formula  symmetry  system  method  remark  result
orthorhombic Ga₅N₄As  Imm2, orthorhombic  -  hybrid DFT (HSE06)  -  DOS near E_F (about ±0.2 eV) 0.030 states/eV per atom
orthorhombic BaSrPdAg  Amm2, orthorhombic  -  SevenNet-l3i5 (machine-learned potential)  -  bulk modulus K 31 GPa
C15 NbCr2  Fd-3m  -  OFR2  -  DOS near E_F (about ±0.4 eV) 1.085 states/eV per atom
half-Heusler HfPdSn  -  at 0.5 GPa  hybrid DFT (HSE06)  -  calculated smallest direct gap 1.766 eV
trigonal Pt₅Se₆Te₄  P3m1, trigonal  +2.25% uniaxial strain along [11-20]  DFT-LDA  -  DOS near E_F (about ±0.4 eV) 0.347 states/eV per atom
BaCuP  P-6m2  -  DFT-LDA  -  VRH shear modulus G 42.31 GPa; Hill-averaged Young's modulus 106.2 GPa; elastic modulus C11 137.7 GPa; elastic modulus C12 44.31 GPa; elastic modulus C13 42.09 GPa; elastic modulus C33 118.7 GPa
orthorhombic BaLuCuSe₃  Cmcm, orthorhombic  -  optB88-vdW  doubtful: it includes the strain energy of another functional's geometry  ΔE_f -1.63 eV atom⁻¹
rhombohedral NaRhTe₂  R-3m, rhombohedral  -  hybrid DFT (HSE06)  -  volume per atom 25.2 Å3/atom
rhombohedral La₂ZnNiO₆  R-3, rhombohedral  -  r²SCAN+rVV10  -  ΔE_f -2.62 eV atom⁻¹
trigonal Zr₂TaSiC₄  P3m1, trigonal  +1.5% biaxial strain in the (11-20) plane  SCAN  -  calculated band-gap energy 0.00 eV
Ba3Au2Cd2As4  P-3m1  on the lattice of Ba3Au2Zn2As4  DFT (r2SCAN)  -  wavenumber of the lowest-lying optical phonon at the Brillouin zone centre (negative if imaginary) 34.54 1/cm
wurtzite indium antimonide  P6₃mc, hexagonal  +4.5% shear strain between [0001] and [1-100]  DFT (r2SCAN)  doubtful: differences from other cells or methods may come from unequal k-meshes, smearings or other settings  wavenumber of the lowest-lying optical phonon at the Brillouin zone centre (negative if imaginary) 30.99 1/cm